Calculated properties

Q: What does MACE-MPA-0 (machine-learned potential) give for a (1 1 0)-oriented tetragonal Al₂NiTi surface (P4/mmm, tetragonal) (d_slab = 6.0 Å)?
A: The surface energy γ is 1.6 J m⁻².